First-principles data

When Cs6Tl3Ti3Br16Cl2 in I4mm (large pair separation) is calculated with r2SCAN, the lattice constant a is 8.146 Å, the lattice constant c is 33.68 Å and the shortest distance between the two Cl atoms is 4.767 Å.